DFT results

We ran r2SCAN+rVV10 on BiSiTe$_3$ (R-3) and found that its ΔE$_{rxn}$ for Te(s) release is 0.29 eV per Te atom and its weight loss as tellurium in the first decomposition step is 30.9 %.